- cubic titanium(IV) carbide (TiC) (Fm$\bar{3}$m), Cd diffusing by the vacancy mechanism, substitutional on the C site, paired with V_C: r2SCAN meta-GGA Cd magnetic moment in the lowest-energy configuration 0 μB, ground-state relaxation volume 17.5 Å3, d$_{min}$(Cd-Ti) in the lowest-energy configuration 2.45 Å, d$_{min}$(Cd-C) in the lowest-energy configuration 3.04 Å